First-principles data

When boron replacing carbon paired with scandium replacing silicon (BC–ScSi) in 4H-silicon carbide (4H polytype, charge -1, spin 1/2, on the hexagonal site of C and the quasi-cubic site of Si, about Cs symmetry, nucleus: Si with 3 C at 1.88 to 1.89 Å and 1 B at 1.90 Å, 1.9 Å from the atom with the most spin, mean of 2 alike) is calculated with HSE06 (remark: the isotropic part lacks core polarization), the eigenvalue of A(²⁹Si) closest to zero is 27.4 MHz, the ²⁹Si A-tensor principal component of second-largest magnitude is 28.8 MHz and the largest-magnitude principal value of the ²⁹Si hyperfine tensor is 31.1 MHz.

When Zr on Si's site next to interstitial O in alpha-quartz SiO2 in P3221 (charge +1, spin 1/2, about C1 symmetry, nucleus: Si with 4 O at 1.60 to 1.63 Å, 4.16 Å from the atom with the most spin) is calculated with HSE06 (remark: the isotropic part lacks core polarization), the eigenvalue of A(²⁹Si) closest to zero is 0.12 MHz, the ²⁹Si A-tensor principal component of second-largest magnitude is 0.15 MHz and the largest-magnitude principal value of the ²⁹Si hyperfine tensor is -0.53 MHz.

When a substitutional indium atom paired with cobalt at an interstitial site (In_Si–Co_i) in silicon (Si) (charge 0, spin 1, about C3v symmetry, nucleus: Si with 3 Si at 2.33 to 2.34 Å, 1 In at 2.59 Å and 1 Co at 2.80 Å, 2.8 Å from the atom with the most spin, mean of 3 alike) is calculated with HSE06 (remark: the isotropic part lacks core polarization), the eigenvalue of A(²⁹Si) closest to zero is -14.4 MHz, the ²⁹Si A-tensor principal component of second-largest magnitude is -14.6 MHz and the largest-magnitude principal value of the ²⁹Si hyperfine tensor is -16.8 MHz.

We ran HSE06 on interstitial vanadium (V, which isn't a vacancy) in zinc-blende SiGe in F-43m (an ordered alloy, charge 0, spin 1/2, about C3v symmetry, nucleus: Si with 4 Ge at 2.40 Å, 9.93 Å from the atom with the most spin, mean of 3 alike) (remark: the ground state is unsure; the isotropic part lacks core polarization) and found that its eigenvalue of A(²⁹Si) closest to zero is 6.45 MHz, its ²⁹Si A-tensor principal component of second-largest magnitude is 6.83 MHz and its largest-magnitude principal value of the ²⁹Si hyperfine tensor is 7.11 MHz.

When Al on Si's site next to Si on Hf's site in HfSiO4 in I41/amd (charge 0, spin 1/2, about C1 symmetry, nucleus: Si with 6 O at 1.78 to 1.93 Å and 1 Si at 2.62 Å, part of the defect, 1.78 Å from the atom with the most spin) is calculated with HSE06 (remark: a lower, rearranged state exists; the isotropic part lacks core polarization), the eigenvalue of A(²⁹Si) closest to zero is 19.7 MHz, the ²⁹Si A-tensor principal component of second-largest magnitude is 20.7 MHz and the largest-magnitude principal value of the ²⁹Si hyperfine tensor is 21.0 MHz.